Computed values

Crystal & Symmetry & Case & Theory & Remark & Result \\
\hline
non-crystalline InGaZnO$_{4}$ & - & O atom (bonded to 1 In, 1 Ga and 1 Zn; to 1 In, 1 Ga and 2 Zn without the defect; 1.64 Å from the defect) at interstitial H (charge +1; as a hydroxyl; nearest metals Zn at 2.3 Å, Zn at 2.4 Å, Zn at 2.5 Å, In at 2.5 Å and In at 2.7 Å) & HSE06 on r2SCAN geometries & such values missed their lab check; a learned potential made the glass & electric quadrupole coupling constant C_Q of the O-17 nucleus 2.53 MHz \\
amorphous In-Ga-Zn oxide (In:Ga:Zn = 2:2:1) & - & O atom (bonded to 1 In, 1 Ga and 2 Zn; 2.92 Å from the defect) at interstitial H (charge +1; as a hydroxyl; nearest metals Ga at 2.5 Å, Zn at 2.6 Å, In at 2.8 Å, In at 2.8 Å and In at 3.0 Å) & DFT-r2SCAN & such values missed their lab check; a learned potential made the glass & electric quadrupole coupling constant C_Q of the O-17 nucleus 2.20 MHz; EFG tensor asymmetry 0.71 \\
reaction CH3CH2CH2CH* → CH3CH2CH2C* + H* on Si-terminated ZrSi2(021) (axes c < a < b) & - & - & RPBE//rev-vdW-DF2 & - & activation energy from the adsorbed reactant 0.83 eV \\
amorphous InGaZnO_x (In/Ga/Zn molar ratio 4/2/3) & - & Ga atom (bonded to 4 O; 3.07 Å from the defect) at interstitial H (charge -1; as a hydroxyl; nearest metals Zn at 2.5 Å, Zn at 2.5 Å, In at 2.6 Å, In at 2.9 Å and In at 3.0 Å) & DFT-r2SCAN & not checked against measurements; a learned potential made the glass; it may ionize in a larger cell; metals trap two of the electrons, and in HSE06 such forms are almost never as stable as charge +1; without the cell's charged background, about 0.2 eV higher per unit of positive charge; with the core hole its sign may differ & initial-state gallium 1s core-electron binding energy minus its mean value in the film without defects 0.05 eV; initial-state Ga 1s core-level shift (CLS) from the same atom's binding energy in the pristine structure 0.11 eV \\
oxygen vacancy in amorphous gallium–zinc oxide (Ga:Zn atomic ratio 1:2) & - & 156-atom supercell, sample 2 & HSE06 (relaxed in HSE06) & a learned potential made the glass; not checked against measurements; corrected for the glass's own relaxation & migration energy for long-range transport measured from the global-minimum site, charge state +2 1.80 eV \\
Mo(110), with half a layer of O in threefold hollows (2×1) & - & Si atom (in C3H9Si; bonded to 3 C, and to O of the surface) of reacted SiMe3(OEt) (split into C3H9Si (on O) and C2H5O (on Mo)), coverage 0.89 per nm² & r2SCAN+rVV10 & other products may be lower & shortest Si-C bond distance 1.86 angstrom; Si-C bond length (max) 1.87 angstrom; bond length between adsorbate Si and surface O 1.71 angstrom; height above the topmost non-hydrogen atom of the adsorbate-free surface 2.0 angstrom \\
the reaction BH2I* → BHI* + H* on Cu(111) & - & - & harmonic transition-state theory on RPBE//rev-vdW-DF2 & only an estimate, as no saddle converged; a reactant or product has no intact minimum & lg(k$_{rev}$/s⁻¹) at 300 °C, site-normalised, unit coverages 9.4 \\
Si–Si bond cleavage by water in the Si cluster model SiH$_{2}$F-SiH$_{3}$ in the aqueous phase & - & +3 explicit H2O, pure H2O, associative & ωB97M-V/SMD//B3LYP-D4 & this method missed its lab check; the vibrations don't confirm a saddle & electronic energy of the second transition state (Si–Si bond breaking) with respect to the isolated reactants 53.8 kJ/mol \\
α-cristobalite SiO2(101) with 2.4 OSiMe3 and 2.4 OH per nm² & - & reaction O-H* + SiMe3(NMe2) → O-SiMe3* + HNMe2 (first ligand exchange), surface supercell of 1.63 nm² & rev-vdW-DF2//r2SCAN+rVV10 & not checked against measurements & E$_{ads}$ before reaction (negative = bound) -0.43 eV; reaction energy after desorption of the gaseous product, relative to the separated reactants -0.68 eV; energy change from separated reactants to products still adsorbed on the surface -0.94 eV; desorption energy E$_{des}$ (gaseous product) 0.26 eV \\
diamond cubic Si & Fd-3m & vacancy of Si, charge -1, spin 1/2, about C2v symmetry, nucleus: Si with 3 Si at 2.35 to 2.40 Å, with the most spin, mean of 2 alike & PBEsol on HSE06 geometries & not the lowest state that a search found; the ground state is unsure; the isotropic part lacks core polarization & ²⁹Si isotropic hyperfine coupling constant -304 MHz; anisotropic part b of the silicon-29 hyperfine interaction (where A∥ = a + 2b) -17.7 MHz \\
Ru self-adatom on Ru(10$\bar{1}$0) & - & - & transition-state theory on PBEsol & the same calculation in r2SCAN+rVV10 missed its lab check on barriers; functionals disagree on its spin; the prefactor is assumed, and may be tenfold off & per-path rate constant for adatom exchange with a surface atom at 25 °C 5.1e-20 s⁻¹; per-path rate constant for adatom exchange with a surface atom at 100 °C 1.5e-13 s⁻¹; per-path rate constant for adatom exchange with a surface atom at 250 °C 3.6e-06 s⁻¹; per-path rate constant for adatom exchange with a surface atom at 400 °C 0.044 s⁻¹ \\
a-Si$_{3}$N$_{4}$ surface bearing 4.3 NH$_{2}$ groups and 4.3 NH groups per nm² & - & reaction N-H* + MoOF4 → N-MoF4(OH)*, supercell area of 1.16 nm² & optB88-vdW//r2SCAN+rVV10 & not checked against measurements; its edge-sharing tetrahedra may be unusually reactive; one patch of a glass that a learned potential made; the slab has a lower form & ΔE$_{rxn}$ (separated reactants → adsorbed products) -0.38 eV \\
SiHCH$_{3}$ on Si-terminated NbSi$_{2}$(10$\bar{1}$2) & - & - & rev-vdW-DF2 & - & Bader charge on the adsorbate (net) -0.22 e; ΔΦ (after minus before adsorption) at one adsorbate per 1.53 nm² -0.27 eV; highest unscaled harmonic adsorbate frequency ω$_{max}$ 3030 1/cm \\
amorphous ternary oxide containing gallium and zinc in a mole ratio of 1 to 1 & - & Ga atom (neighbours O at 1.81, 1.85, 1.93 and 1.97 Å; nearest metal Ga at 3.07 Å; 2.13 Å from the defect) at an O vacancy (charge +1; the missing O was bonded to 1 Ga and 3 Zn; nearest metals Zn at 1.9 Å, Zn at 2.0 Å, Zn at 2.1 Å, Ga at 2.1 Å and Ga at 3.2 Å) & HSE06 on r2SCAN geometries & not checked against measurements; a learned potential made the glass; this method's Ga and In couplings were 30 to 70% too small in two measured radicals; the isotropic part lacks core polarization; this form is never the stable one in HSE06 & ⁶⁹Ga isotropic hyperfine coupling constant 55.1 MHz; principal hyperfine parameter A$_{ii}$(⁶⁹Ga), smallest by absolute value 50.9 MHz; ⁶⁹Ga HFC tensor principal value of intermediate magnitude 51.4 MHz; ⁶⁹Ga hyperfine coupling A$_{zz}$ (largest-magnitude principal value) 63.1 MHz \\
the gas-phase dissociation WO(OH)2⁻ → W(OH)2 + O⁻ & - & - & ωB97M-V//ωB97X-D3(BJ) & not checked against measurements; a ground state's spin is unsure & dissociation energy (T = 0 K) 6.72 eV \\
the aqueous conversion of [In(C7H5O2)(H2O)5]²⁺ (pentagonal bipyramidal, singlet, ligand bound by 2 carboxyl O) to [In(C7H5O2)(H2O)5]²⁺ (octahedral, singlet, ligand bound by 1 carboxyl O) & - & ligand, in any protonation state: benzoate & ωB97M-V/SMD//B3LYP-D4 with 12 explicit outer waters and a learned potential's vibrations & not checked against measurements; unsure by about 10 kJ/mol & Gibbs energy change under standard-state conditions at 25 °C 13.0 kJ/mol \\
amorphous HfO2 with 6.7 OH per nm² & - & C atom (bonded to 3 H and C) of intact adsorbed EtOH, coverage 0.84 per nm² & r2SCAN ΔSCF on r2SCAN+rVV10 geometries & its lab check passed, but had no case like this; one small patch, and a learned potential made the glass & C 1s XPS peak position on a binding-energy scale zeroed at the adsorbate-free surface's vacuum level and calibrated with one measured line 289.70 eV \\
bond scission of adsorbed SiHOH that gives OH* and SiH* on the Si-terminated (110) surface of Mo$_{5}$Si$_{3}$ & - & - & r2SCAN+rVV10//rev-vdW-DF2 & not checked against measurements & ΔE$_{rxn}$ (species adsorbed separately) 0.03 eV \\
reaction Ti(CH3CH(CH3)O)2* → Ti(CH3CH(CH3)O)(CH3C(CH3)O)* + H* on Si-terminated C49-TiSi2(021) (axes a < c < b) & - & - & rev-vdW-DF2 & this method puts whole depositions too far uphill; the surface itself rearranges & ΔE$_{rxn}$ (species adsorbed separately) -0.28 eV \\
gaseous CoF2⁻ & - & triplet, anion of: cobalt difluoride & ωB97X-D3(BJ) & - & ZPE correction 0.087 eV \\
SiCl3N(CH3)2 adsorbed on Ni-terminated δ-Ni2Si(100) (axes b < a < c) & - & - & r2SCAN+rVV10//rev-vdW-DF2 & the same calculation in rev-vdW-DF2 missed its lab check on binding energies & Gibbs free energy change on adsorption (harmonic) at 200 °C and 10 Pa -0.22 eV; Gibbs free energy change on adsorption (harmonic) at 300 °C and 10 Pa 0.08 eV; Gibbs free energy change on adsorption (harmonic) at 400 °C and 10 Pa 0.37 eV \\
Mo + Cs system (two neutral atoms in free space) & - & unrestricted formalism, lowest electronic state obtained & scalar-relativistic LDA & unlike r2SCAN's & difference between the numbers of majority- and minority-spin electrons at 1.3 Å 1; difference between the numbers of majority- and minority-spin electrons at 2.2 Å 3 \\
(2×1)-reconstructed Ge(100) surface with each dimer atom capped by a single H & - & etch step (*Ge)GeF3 + H2O(g) → *GeH + GeF3(OH)(g) (H2O breaking the last Ge-Ge back bond; once the site has reacted with 2 HF), in-plane cell area of 1.28 nm² & transition-state theory on rev-vdW-DF2//r2SCAN+rVV10 & r2SCAN+rVV10 missed its lab check on barriers & log10 reaction rate (s⁻¹ per free site, from gas, 1 Torr, 25 °C) -27.1; log10 reaction rate (s⁻¹ per free site, from gas, 1 Torr, 250 °C) -14.6; log10 reaction rate (s⁻¹ per free site, from gas, 1 Torr, 600 °C) -7.7; base-10 logarithm of the first-order rate constant in s⁻¹ for reaction of the adsorbed reactant at 25 °C -22.0; base-10 logarithm of the first-order rate constant in s⁻¹ for reaction of the adsorbed reactant at 250 °C -7.7; base-10 logarithm of the first-order rate constant in s⁻¹ for reaction of the adsorbed reactant at 600 °C -0.1 \\
amorphous ternary oxide containing indium and zinc in a mole ratio of 1 to 5 & - & O atom (neighbours Zn at 2.03 Å (which has 4 O), In at 2.15 Å (5 O), In at 2.21 Å (5 O), In at 2.28 Å (6 O); 2.7 Å from the defect) at an O vacancy (charge 0; the missing O was bonded to 1 In and 3 Zn; nearest metals Zn at 1.7 Å, Zn at 1.8 Å, Zn at 2.1 Å, In at 2.2 Å and Zn at 2.9 Å) & r2SCAN ΔSCF & not checked against measurements; a learned potential made the glass; it may ionize in a larger cell & O 1s chemical shift in binding energy, referenced to the average of all O sites in the defect-free film 0.13 eV \\